Computed values

| Crystal | Space group | Theory | Calculated widest band gap in the vicinity of the Fermi level [eV] | Calculated E_gap (HOMO-LUMO) [eV] |
|---|---|---|---|---|
| Rb3TaO8 | I-42m | HSE06@PBE | 5.464 | 5.464 |